TiVMn2 (P4/mmm); r2SCAN + spin-orbit coupling; magnetic anisotropy constant K: 0.075 MJ/m³; anisotropy energy E_ani: 0.0083 meV per magnetic atom; magnetocrystalline anisotropy field μ₀H_A: 0.88 T; dimensionless magnetic hardness (κ): 1.43; BH_max limit: 9 kJ/m³; spin part of the magnetisation: 0.21 T
tetragonal CaAs2F12 (P-4m2); r2SCAN+rVV10; average Bader charge of Ca: 1.75 e; average Bader charge of As: 3.25 e; average Bader charge of F: -0.69 e
monoclinic GaIr2Ca8 (C2/m); DFT-r2SCAN (remark: elastically unstable); C11: 63.6 GPa; C12: 20.1 GPa; C13: 20.6 GPa; C22: 72.1 GPa; C23: 18.4 GPa; C33: 52.2 GPa
monoclinic NbBaFrS4 (P2_1/m); DFT-HSE06; calculated smallest direct band-gap energy E_g,dir: 3.29 eV; bandgap calculated with spin–orbit coupling (SOC): 3.18 eV; calculated direct band gap with SOC: 3.28 eV
rhombohedral CaMnSe2O8 (R-3); r2SCAN+U; average Bader charge of Ca: 1.71 e; average Bader charge of Mn: 1.63 e; average Bader charge of Se: 2.93 e; average Bader charge of O: -1.15 e
ScSeI (Pmmn); r2SCAN+rVV10 shifted to the HSE06 gap; refractive index n_a at 589 nm: 2.83; n_b(589 nm): 2.84; refractive index n in the crystallographic c direction at λ = 589 nm: 2.59
LiSnF5 (C2/c); r2SCAN shifted to the HSE06 gap; direct absorption edge (α = 1 μm⁻¹): 7.65 eV; calculated absorption onset energy minus bandgap: 0.39 eV; direct absorption edge (α = 10 μm⁻¹): 8.06 eV; α at 589 nm (direct transitions only): 0.00 per μm; ideal solar cell efficiency for a 0.5 μm thick absorber with direct absorption only: 0.0 %
LaCoGa2 (Cmmm); DFT-r2SCAN; number of electrons in occupied 4s states per Ga atom: 1.2; mean energy of the filled gallium 4s states measured from the Fermi level: -6.32 eV; number of electrons in occupied 4p states per Ga atom: 2.3; mean energy of the filled gallium 4p states measured from the Fermi level: -2.51 eV
triclinic C15H15ClF3NO3S (P-1); r2SCAN+rVV10; NN C–S separation: 1.70 Å; NN C–Cl separation: 1.73 Å
Sr2RhTaO6 (I4/m); DFT-r2SCAN; electron mass m* in the basal (ab) plane: 0.32 m_0
trigonal Pb3Mn3TeO14P2 (P321); r2SCAN+U; E_form: -2.00 eV per atom
trigonal NpScAcO6 (P-31c); r2SCAN+U; atomic volume: 15.7 Å^3/atom